Simulation summary

1. NiB (space group Pm-3m): SevenNet-l3i5 (machine-learned potential) bulk elastic modulus 364 GPa
2. LuPtSn2 (space group P4/mmm): PET-OMat-S (machine-learned potential) bulk elastic modulus 97 GPa